Calculated properties

- Zn11Mn3 (No. 71), -1% biaxial strain in the (001) plane: MACE-MPA-0 (machine-learned potential) average volume per atom 15 Å³/atom
- Hf2ZrCo (Cmc21), -2.4% uniaxial strain along [100]: HISS average volume per atom 19 Å³/atom
- HfSr3GeO7 (No. 107): MACE-MPA-0 (machine-learned potential) average volume per atom 14 Å³/atom
- Sc2Ir11AuIn2 (I4/mmm): PET-OMat-S (machine-learned potential) average volume per atom 16 Å³/atom